Within r2SCAN ΔSCF on r2SCAN+rVV10 geometries, a C atom (bonded to 3 H and C; one of 2 alike) of intact adsorbed GaMe2(OiPr) on OH-terminated α-cristobalite SiO₂(101) bearing 4.9 single Si–OH groups per square nanometer (adsorption density 0.61 nm⁻²) (remark: its lab check passed, but had no case like this) is found to have a binding energy Eb of the carbon 1s level with respect to the vacuum level of the surface without adsorbates (calibrated to one measured line) of 290.08 eV.
A C atom (in C5HF6O2; bonded to 3 F and C; one of 2 alike) of reacted hexafluoroacetylacetone (enol) (split into C5HF6O2 (on Hf) and H (on O)) on hydroxylated monoclinic HfO2(001), with 7.6 bridging OH per nm² (coverage 0.95 per nm²) was studied in HSE06 ΔSCF on r2SCAN+rVV10 geometries (remark: its lab check passed, but had no case like this; other products may be lower), where its binding energy Eb of the carbon 1s level with respect to the vacuum level of the surface without adsorbates (calibrated to one measured line) equals 297.62 eV.
Within r2SCAN ΔSCF on r2SCAN+rVV10 geometries, a C atom (in C12H10Co2O6; bonded to O and Co; one of 5 alike) of reacted dicobalt hexacarbonyl tert-butylacetylene (rearranged) on clean m-ZrO₂(1̄11) (adsorption density 0.75 nm⁻²) (remark: its lab check passed, but had no case like this; other products may be lower; less sure, as electrons probably drifted into a level that the hole pulls down) is found to have a binding energy Eb of the carbon 1s level with respect to the vacuum level of the surface without adsorbates (calibrated to one measured line) of 292.94 eV.